DFT results

LuV31C31H (space group I4mm) / DFT-r2SCAN / heat of formation: -0.53 eV per atom
InN35Si14Ta8W6 (space group P-6, #174) / DFT-PBEsol / heat of formation: -1.11 eV per atom
Bi2Mg8O11 (space group C2, #5) / r2SCAN+U / heat of formation: -2.62 eV per atom
Chevrel-phase Mo6S8Yb / DFT-r2SCAN / heat of formation: -1.04 eV per atom
K2CoCr4O14·2H2O (space group P-1, #2) / r2SCAN+U / heat of formation: -1.62 eV per atom
Na2O10Ti5 (space group P2/m, #10) / DFT-r2SCAN / heat of formation: -2.99 eV per atom
Tm6MgS8 (space group Fm-3m) / DFT-r2SCAN / heat of formation: -2.25 eV per atom
infinite-layer FeO2Sr / r2SCAN+U / heat of formation: -2.31 eV per atom
MgNi2O4 (space group P2/m, #10) / r2SCAN+U / heat of formation: -1.58 eV per atom
IrPt3Si2 (space group Pmn21, #31) / DFT-r2SCAN / heat of formation: -0.79 eV per atom
CeClMoO4 (space group C2/m, #12) / DFT-r2SCAN / heat of formation: -2.72 eV per atom
ClLa4O8PSi2 (space group Pnma, #62) / r2SCAN+rVV10 / heat of formation: -3.31 eV per atom
BiHf15O32 (space group P1, #1) / DFT-r2SCAN / heat of formation: -3.61 eV per atom
B12Ba8S7 (space group P4/mmm, #123) / r2SCAN+rVV10 / heat of formation: -1.39 eV per atom
KGdN2H2 (space group R-3m) / DFT-HSE06 / heat of formation: -0.66 eV per atom
TiOI2 (space group Cmc21) / DFT-r2SCAN / heat of formation: -1.75 eV per atom
NbTa (space group P42/mmc, #131) / DFT-r2SCAN / heat of formation: 0.04 eV per atom
BeNb2Rb4Te8 (space group P-1, #2) / r2SCAN+rVV10 / heat of formation: -0.78 eV per atom
Pd3RuSc4 (space group P4/mmm, #123) / DFT-r2SCAN / heat of formation: -0.87 eV per atom
CuMg15Ni16O32 (space group I4/mmm, #139) / DFT-HSE06 / heat of formation: -2.09 eV per atom
AgCs (space group Cmcm, #63) / HSE06+D3 / heat of formation: 0.16 eV per atom
Cs2NiSTe2 (space group P1, #1) / r2SCAN+rVV10 / heat of formation: -0.83 eV per atom
O20Ta19 (space group I41/amd, #141) / DFT-r2SCAN / heat of formation: -2.22 eV per atom
Cr3Fe2O12 (space group R-3, #148) / r2SCAN+U / heat of formation: -1.63 eV per atom